{"formula": "NaAlCr2O8", "sg": "C2/m", "xc": "r2SCAN", "remark": "doubtful", "direction-averaged hole mass mh (harmonic mean) [m0]": 1.913}
{"formula": "LiAgB2S4", "sg": "I-4", "case": "sheared by +2.25% between the [110] and [001] axes", "xc": "HSE06", "remark": "doubtful", "direction-averaged hole mass mh (harmonic mean) [m0]": 1.026}
{"formula": "LuRhH6", "sg": "R-3m", "xc": "PBEsol", "direction-averaged hole mass mh (harmonic mean) [m0]": 0.197, "G_VRH [GPa]": 50.48, "modulus of elasticity (Hill average) [GPa]": 127.5, "elastic constant C11 [GPa]": 180.0, "elastic constant C12 [GPa]": 49.59}
{"formula": "KCdInCl6", "sg": "P312", "xc": "PBEsol", "remark": "doubtful", "direction-averaged hole mass mh (harmonic mean) [m0]": 5.327}